crystal, space group, case, method, remark, result, lab value
MgSe (magnesium selenide), P42/mnm, P = 3 GPa, DFT-HSE06, -, calculated minimum vertical band gap 3.829 eV, "MgSe (zinc blende, F-43m) at ambient pressure: band gap = 4.05 eV (300 K)"
Ti3Ir2CoAl3, P-62m, -, DFT-PBEsol, -, magnetization M 0.03 Bohr magnetons per atom, -
CdHgSeTe, R3m, -, DFT-HSE06, -, calculated minimum vertical band gap 0.189 eV, -
beta-carborundum, -, -, DFT-PBEsol, -, total (electronic + ionic) dielectric constant 10.4, "static permittivity = 9.7 (3C, 298 K)"
YTiAg4, Cmmm, at the lattice parameters of YScAg4, optB88-vdW, -, magnetization M 0.18 Bohr magnetons per atom, -
CaSnTe2, R-3m, -, DFT-r2SCAN, -, atomic volume 33.0 Å3/atom, -
Cu2Ga2Se3S, C2, P = 2 GPa, DFT-PBEsol, -, calculated energy gap 0.41 eV, "CuGaS0.5Se1.5 (alloy, I-42d) at ambient pressure: optical gap = 1.67 eV (absorption)"
GaMoO4F, P4/nmm, at 8 GPa, DFT-PBEsol, without LO-TO splitting, highest-frequency Γ mode without LO–TO splitting 1017 cm^-1, -
RbK2ReO4, I-4, +0.8% biaxial strain in the (001) plane, SevenNet-0 (machine-learned potential), -, lowest zone-centre optic mode frequency (negative when imaginary) 67.43 cm^-1, -
zincblende beryllium monosulfide, F-43m, +2% [110] uniaxial strain, DFT-PBEsol, -, strain-induced change in total energy 2.818 meV per atom; stress along the uniaxial loading direction (positive for tension) 3.187 GPa, -
LiNbF6 (lithium hexafluoroniobate), C2/m, -, TASK, doubtful, hole effective mass (harmonic mean over directions) 4.241 m_0, -
face-centered cubic palladium, -, -, optB86b-vdW, -, electronic density of states near the Fermi level (within about 0.2 eV) 2.254 states/eV per atom; average Fermi velocity 2.873 10⁵ m/s; isotropically averaged Drude plasma energy 7.253 eV; (ρλ)_avg over directions 4.224 10⁻¹⁶ Ω m², "plasma energy = 5.67 eV (from infrared Drude fit, optical)"
InGaAs2, Cm, at the lattice parameters of InGaSb2, DFT-HSE06, -, calculated energy gap 0.00 eV, "Ga0.5In0.5As (alloy, F-43m): band gap = 0.72 eV (polycrystal, 300 K, direct, n = 5e16 to 2.5e18 cm-3, photoconductivity)"
MgCd2HgSe4, Pmm2, -, DFT-r2SCAN, -, electron effective mass 0.11 m_0, -
Ti2TaZn, P4/mmm, -, optB88-vdW, doubtful: it includes the strain energy of another functional's geometry, E_form -0.08 eV atom⁻¹, -
BeOsGe, I4mm, -, PET-OMat-S (machine-learned potential), -, G_VRH 139.6 GPa; modulus of elasticity (Hill average) 342.7 GPa; single-crystal elastic constant C11 362.8 GPa; single-crystal elastic constant C12 121.2 GPa; single-crystal elastic constant C13 126.6 GPa; single-crystal elastic constant C33 415.5 GPa, -